DFT results

crystal & symmetry & functional & result \\
\hline
Ta4Sb & I4/m & DFT (r2SCAN) & distance between nearest tantalum atoms 2.84 Å; minimum Ta–Sb interatomic distance 2.95 Å \\
scandium platinum silicide ScPt$_{2}$Si$_{3}$ & C2/m & DFT (r2SCAN) & electron occupation of the 3d subshell per scandium atom 1.9; Sc 3d-band center vs. E$_{F}$ (occupied states) -2.18 eV; electron occupation of the 5d subshell per platinum atom 8.9; Pt 5d-band center vs. E$_{F}$ (occupied states) -4.88 eV; electron occupation of the 3p subshell per silicon atom 2.9; Si 3p-band center vs. E$_{F}$ (occupied states) -4.35 eV \\